adsorbate-free W(110), C atom (in CH3O2S; bonded to 3 H and S) of reacted MeSO3H (split into CH3O2S (on W) and OH (on W)), adsorbed at an areal density of 0.88/nm² by r²SCAN on r²SCAN+rVV10 geometries (remark: other products may be lower) -> C Bader charge (ground state) -0.20 e, Bader charge on C in the core-hole state, including the charge of the hole -1.16 e, number of electrons gained by the adsorbate on core-hole formation from Bader analysis, which overestimates the charge transfer 0.66
wurtzite Al0.67Sc0.33N with Be on 2.08% of the cation sites and O on 2.08% of the anion sites, stress-free, one quasi-random Al31Sc16BeN47O cell, single domain by r²SCAN (remark: the same calculation in r2SCAN+rVV10 missed its lab check) -> piezoelectric coefficient d33 20.8 pm/V, piezoelectric coefficient d31 -7.4 pm/V, piezoelectric coefficient d15 -2.1 pm/V, clamped-film piezoelectric coefficient d33,f along c 11.80 pm/V
Si-terminated fluorite CoSi2(111) with a flat, clean surface, (Si) subsurface layer 1.53 Å below the top layer as cut, p(1×1) cell by LAK + Boltzmann transport (remark: the same calculation in r2SCAN missed its lab check on pure metals) -> degree of diffuse electron scattering, 1 - p (0 when purely specular) 0.293, surface-scattering contribution to the resistivity–thickness product per surface, thick-film limit 5.59 μΩ cm nm, surface diffuseness 1 − p of the unrelaxed structure (0 = fully specular) 0.288, surface-scattering contribution to the resistivity–thickness product per surface, thick-film limit, for fully diffuse scattering (p = 0) 19.05 μΩ cm nm
TaCl5 adsorbed on silicon (100)-(2×1) terminated with one Cl per dimer atom, not dissociated, surface concentration 0.85E14 cm-2 by r²SCAN+rVV10 (remark: not checked against measurements) -> adsorption energy (negative if bound) -0.39 eV
the aqueous cleavage of the Si-O bond of Si(OH)3-OSiH3 (a cluster model of SiO2) by acetic acid, 3 further explicit waters, etchant at 1 mol/L, associative path by ωB97M-V/SMD//B3LYP-D4 (remark: this method missed its lab check; the change with temperature is unreliable) -> free energy of activation ΔG_act (80 °C, max. rise from reactants or any prior minimum) 91.7 kJ mol⁻¹, per-bond log10 TST rate (rate in s⁻¹) for 1 M etchant at T = 80 °C -0.7
gas-phase formation of Al(SiCl3)(CH3)Cl and CH4 from Al(CH3)2Cl and SiHCl3 by silylation by transition-state theory with Eckart tunneling on PW6B95-D3(BJ)//ωB97X-D3(BJ) (remark: not checked against measurements) -> log₁₀[k_∞(100 °C)/(cm³ molec⁻¹ s⁻¹)] -32.2, log₁₀[k_∞(200 °C)/(cm³ molec⁻¹ s⁻¹)] -28.6, log₁₀[k_∞(300 °C)/(cm³ molec⁻¹ s⁻¹)] -26.2, log₁₀[k_∞(400 °C)/(cm³ molec⁻¹ s⁻¹)] -24.5
planar-constrained hexagonal h-AlN with 8.33% of the cations replaced by Zn and 4.17% by Ta, 0 GPa, Al42Zn4Ta2N48 quasirandom supercell, single configuration by HSE06 on r²SCAN+rVV10 geometries (remark: not checked against measurements) -> E − E_wz 206.7 meV per formula unit
α-cristobalite SiO2(101) with 4.9 single silanols per nm², C atom (in C10H25HfN2O; bonded to 3 H and N; C-N 1.45 Å) of the adsorbed product of the step O-Hf(NEtMe)3* + tBuOH → O-Hf(NEtMe)2(OtBu)* + HNEtMe (earlier: Hf(NEtMe)4 binds at O-H and loses NEtMe as HNEtMe), coverage 0.61 per nm² by PBEsol ΔSCF on r²SCAN+rVV10 geometries (remark: its lab check passed, but had no case like this; the product may have lower forms) -> C 1s core-level binding energy (CLBE, from the surface's pre-adsorption vacuum level, aligned to one measured peak) 290.89 eV
reactant complex of the gas-phase ligand exchange Al(CH3)2Cl + Al(CH3)2Cl → Al(CH3)Cl2 + Al(CH3)3, spin singlet by PW6B95-D3(BJ)//ωB97X-D3(BJ) (remark: not checked against measurements) -> ΔH(298 K) relative to separated reactants -131.5 kJ mol⁻¹
elemental rhodium (Fm-3m, no. 225), pulled along [100] under a steady isostatic pressure of 4 GPa, otherwise free to deform, stress and strain zeroed after pressurization by r²SCAN (remark: run without spin, though a magnetic state lies lower at the highest stress; past the first instability in r2SCAN) -> volume strain ε_V in tension at ε = 27.5% 12.6 %, volume strain ε_V in tension at ε = 30% 14.0 %, volume strain ε_V in tension at ε = 32.5% 15.4 %, volume strain ε_V in tension at ε = 35% 16.9 %, volume strain ε_V in tension at ε = 37.5% 18.3 %
m-hafnium(IV) oxide, O–H complex (O_{i}–H_{i}), charge-state-specific ground-state geometry by r²SCAN (remark: not checked against measurements) -> P_min (q = -1, E_F at VBM), lowest principal value of the elastic dipole tensor P_ij (P > 0 for expansion) 3.8 eV, intermediate principal double-force moment of the defect (elastic dipole, positive = expansive), charge -1, Fermi level at the top of the valence band 6.5 eV, maximum principal elastic dipole, charge -1, E_F − E_VBM = 0 (positive for expansion) 11.3 eV
amorphous InGaZnO4, In atom (with a share of the trapped electrons; neighbours O at 2.15, 2.20 and 2.22 Å; nearest metal In at 2.85 Å; 2.95 Å from the defect) at interstitial H (charge -1; as a hydroxyl; nearest metals Ga at 2.7 Å, In at 2.8 Å, In at 2.8 Å, Zn at 2.9 Å and In at 2.9 Å) by HSE06 ΔSCF on r²SCAN geometries (remark: not checked against measurements; a learned potential made the glass; it may ionize in a larger cell; metals trap two of the electrons, and in HSE06 such forms are almost never as stable as charge +1; without the cell's charged background, about 0.2 eV higher per unit of positive charge) -> E_B(In 3d) − ⟨E_B(In 3d, defect-free film)⟩ -0.95 eV
Co(CH2CHCH2)(CO)2 on the Al/Co-terminated (110) surface of CoAl by rev-vdW-DF2 -> shortest bond between an Co atom of the adsorbate and an Co atom of the surface 2.36 Å, minimum adsorbate–surface Co–Al distance 2.38 Å, minimum adsorbate–surface C–Co distance 1.81 Å, minimum adsorbate–surface C–Al distance 2.25 Å, longest cobalt-carbon bond length in the adsorbate 2.09 Å, longest C-C bond length in the adsorbate 1.50 Å
loss of OH from SbO(OH)2 to give SbO(OH) in the gas phase by B2GP-PLYP-D3(BJ)//ωB97X-D3(BJ) (remark: not checked against measurements) -> D_0 1.67 eV
AlN with 16.7% cation-site La doping in the layered-hexagonal (h-BN-type) phase, layers held planar, in-plane cell vectors of the wurtzite phase's (0001) plane scaled by +2% biaxial strain, one special quasi-random Al40La8N48 cell by r²SCAN+rVV10 -> cell volume normalised by the number of cation sites 23.08 Å^3, c/a 1.469, average biaxial film stress σ_f (compressive negative) -11.0 GPa
tantalum(III) nitride (Fm-3m, no. 225), under uniaxial tension along [111], all other stress components relaxed by r²SCAN (remark: in r2SCAN the structure is unstable, or nearly so, even before it's strained) -> length of the most stretched Ta–N bond at 0% tensile strain 2.198 Å, length of the most stretched Ta–N bond at 1% tensile strain 2.199 Å, length of the most stretched Ta–N bond at 2.5% tensile strain 2.201 Å, length of the most stretched Ta–N bond at 5% tensile strain 2.206 Å, length of the most stretched Ta–N bond at 7.5% tensile strain 2.212 Å, length of the most stretched Ta–N bond at 10% tensile strain 2.218 Å